{"formula": "bare Ru(0001)", "case": "surface Ru atom (bonded to H and 9 Ru, and to N of the adsorbate; 0.1 Å above the adsorbate-free surface's top heavy atom) beside the adsorbed product of the step NH2* → NH* + H* (earlier: NH2 is adsorbed alone), coverage 0.99 per nm²", "xc": "r2SCAN+rVV10", "remark": "the product may have lower forms", "bond distance R(Ru–H) [Å]": 1.84, "minimum bond distance r_min(Ru–Ru) [Å]": 2.61, "longest Ru–Ru bond length [Å]": 2.83, "ruthenium–nitrogen bond distance to the adsorbate [Å]": 2.01}